{"compound": "alpha-Al2O3", "system": "Bi dopant on an Al site, charge +1, spin 1/2, about C3 symmetry, nucleus: O with 3 Al at 1.84 to 1.98 Å and 1 Bi at 2.08 Å, 2.08 Å from the atom with the most spin, mean of 3 alike", "method": "DD-PBE0 on HSE06 geometries", "¹⁷O isotropic hyperfine coupling constant [MHz]": -77.7, "¹⁷O dipolar hyperfine coupling T (A∥ = a_iso + 2T) [MHz]": -32.7, "N↑ − N↓ in the atom's Voronoi cell [electrons]": 0.176}